Computed values

monoclinic InSe in C2/m, #12 by PET-OMAD-S+D3(BJ) (machine-learned potential) (remark: doubtful: it relaxed to a cell whose proportions differ from the given one's by over 8%) → volume 23.8 Å3/atom
Cu-Pt compound CuPt in P4/mmm, #123, neutral platinum monovacancy (next to 4 Cu and 8 Pt), calculated in a cell of 24 atoms by r2SCAN+rVV10 → density of electronic states g(E) within roughly 0.4 eV on either side of the Fermi level 0.685 states/eV per atom
ordered Mo<sub>0.75</sub>W<sub>0.25</sub>S<sub>2</sub> in Imm2, #44 by r2SCAN+D3(BJ) → a-axis lattice constant 3.168 Å, b 24.72 Å, c-axis length 5.489 Å
ordered Sc<sub>0.8</sub>In<sub>0.2</sub>N in I4/mmm, #139, cadmium-for-indium substitution, substituted fraction x = 1/5 by r2SCAN meta-GGA → a-axis lattice constant 3.205 Å, c-axis length 22.89 Å, mean dopant–neighbour distance over the 6 closest atoms 2.370 Å, atomic volume change ΔΩ/Ω<sub>0</sub> 0.264 %
Ag4 C1 Ge1 S6 in Cm, #8 by SevenNet-0 (machine-learned potential) → volume 24.1 Å3/atom
indium gallium arsenide (InGa<sub>5</sub>As<sub>6</sub>) in Pmm2, #25, neutral gallium monovacancy (site 1 of 3), 24-atom supercell, elemental reference states by DFT (PBEsol) → formation enthalpy 3.23 eV
ZnAl2S4 in I-4 by r2SCAN meta-GGA → a-axis lattice constant 5.305 Å, c-axis length 10.35 Å
zinc oxide (ZnO), (11-20) surface plane, t<sub>film</sub> = 9.9 Å by HSE06 hybrid DFT → ionization energy 7.24 eV; vs experiment: ZnO (P63mc): ionisation energy = 8 eV (approximate)
Mg2SnSiN4 in I-4, (100) surface, 9.5 Å film by PET-OMat-S (machine-learned potential) → γ<sub>surf</sub> 2.65 J m-2
Ge2 O12 Si1 Sn3 in P2, #3 by optB88-vdW (remark: doubtful) → hole effective mass (harmonic mean over directions) 3.876 mₑ
Sc3AlN4 in R-3m, (11-20) surface, 6.3 Å film by SCAN (remark: doubtful: it includes the strain energy of another functional's geometry) → γ<sub>surf</sub> 2.63 J m-2
titanium tantalum silicide (TiTaSi<sub>4</sub>) in Amm2, #38, (010) surface plane, t<sub>film</sub> = 3.6 Å by PET-OMAD-S (machine-learned potential) → γ<sub>surf</sub> 2.16 J m-2
C3 Ge1 Si3 Sn1 in P3m1, #156 by DFT (PBE) → bulk modulus B 130 GPa
As1 Ga1 In1 N1(11-20) in P3m1, #156, t<sub>film</sub> = 5.6 Å by DFT (PBE) → γ<sub>surf</sub> 0.07 J m-2
titanium selenide (TiSe<sub>2</sub>), bismuth-for-titanium substitution in a sheet, Bi doping level: 14.3% by optB88-vdW → density of electronic states g(E) within roughly 0.4 eV on either side of the Fermi level 0.201 states/eV per atom
barium lead fluoride (BaPbF<sub>6</sub>) in R-3m, #166, neutral fluorine monovacancy, +1.6% biaxial strain in the (0001) plane, 24-atom supercell by DFT (PBEsol) → total spin moment per cell 1 μB, largest local magnetic moment (spin contribution) 0.135 μB